First-principles data

Crystal & Symmetry & Method & Calculated band-gap energy [eV] \\
\hline
Mo2CCl2 & P-3m1 & HSE06 & 1.24 \\